| compound | case | method | remark | result |
|---|---|---|---|---|
| bare Ru(0001) | reaction Ru(acac)3 → C15H20O6Ru* + H* (by C-H scission; Ru(acac)3 = tris(acetylacetonato)ruthenium) at a full inhibitor layer of butanethiol (bound by BuSH → C4H9S* + ½ H2; 5.7 per nm²), 1.57 nm² cell | optB88-vdW//r²SCAN+rVV10 | not checked against measurements; a surface atom is drawn up, over an unknown barrier; from a constrained structure, not a true saddle | E_TS − E(separated reactants) 2.99 eV; activation barrier from the adsorbed state 4.02 eV; inhibitor-induced shift in transition-state energy (inhibited minus uninhibited surface, each at its best site) 5.71 eV |
| a-HfO2 with a surface OH coverage of 6.7 per nm² | reaction O-H* + HfCl4 → O-HfCl3* + HCl at a full inhibitor layer of p-toluidine (bound by toluidine + OH* → C7H8N* + H2O; 4.2 per nm²), simulation cell cross-section 1.19 nm² | HSE06-D3(BJ)//r²SCAN+rVV10 | not checked against measurements; an unconfirmed saddle; one patch of a glass that a learned potential made; other bonds change too | E_TS − E(separated reactants) 1.07 eV; activation barrier from the adsorbed state 1.57 eV; inhibitor-induced shift in transition-state energy (inhibited minus uninhibited surface, each at its best site) 2.83 eV |
| W(110) with a (2×1) array of threefold-coordinated O adatoms at a coverage of 0.5 ML | reaction Ru(EtCp)2 → C14H17Ru* + H* (by C-H scission, on the surface's metal atoms; Ru(EtCp)2 = bis(ethylcyclopentadienyl)ruthenium) at a full inhibitor layer of butanethiol (bound by BuSH → C4H9S* + ½ H2; 5.3 per nm²), simulation cell cross-section 1.70 nm² | r²SCAN+rVV10 | not checked against measurements; from a constrained structure, not a true saddle | E_TS − E(separated reactants) 6.23 eV; activation barrier from the adsorbed state 6.88 eV; inhibitor-induced shift in transition-state energy (inhibited minus uninhibited surface, each at its best site) 6.72 eV |
| pristine Cu(111) | reaction Hf(NMe2)4 → C8H23HfN4* + H* (by C-H scission; Hf(NMe2)4 = tetrakis(dimethylamido)hafnium) at a full inhibitor layer of butanoic acid (bound by nPrCOOH → C4H7O2* + ½ H2; 6.1 per nm²), simulation cell cross-section 1.48 nm² | optB88-vdW//r²SCAN+rVV10 | not checked against measurements; a surface atom is drawn up, over an unknown barrier; from a constrained structure, not a true saddle | E_TS − E(separated reactants) 2.82 eV; activation barrier from the adsorbed state 3.61 eV |
| methylated a-SiO2 slab modeling SiOCH, bearing 2.8 Si-CH3 groups and 1.4 OH groups per nm² | reaction O-[C3H9Si]* + Cu(dmap)2 → O-Cu(dmap)* + [C3H9Si]dmap (Cu(dmap)2 = bis(1-dimethylamino-2-propoxo)copper) at a full inhibitor layer of (dimethylamino)trimethylsilane (bound by SiMe3(NMe2) + H* → SiC3H9* + C2H7N; 0.7 per nm²), simulation cell cross-section 1.45 nm² | ωB97M-V//r²SCAN+rVV10 | not checked against measurements; one patch of a glass that a learned potential made; the slab may have a lower form | E_TS − E(separated reactants) 0.41 eV; activation barrier from the adsorbed state 1.41 eV; E(adsorbed products) − E(separated reactants) -0.36 eV; reaction energy between isolated reactants and isolated products 0.49 eV |
| pristine TiN(100) | reaction [C4H9S]* + Ru(acac)2(CO)2 → [C4H9S]Ru(acac)2(CO)* + CO (Ru(acac)2(CO)2 = bis(acetylacetonato)dicarbonylruthenium) at a full inhibitor layer of butanethiol (bound by BuSH → C4H9S* + ½ H2; 5.6 per nm²), simulation cell cross-section 1.78 nm² | rev-vdW-DF2//r²SCAN+rVV10 | not checked against measurements; from a constrained structure, not a true saddle; the reference layer relaxed to a lower form | E_TS − E(separated reactants) 6.73 eV; activation barrier from the adsorbed state 7.13 eV |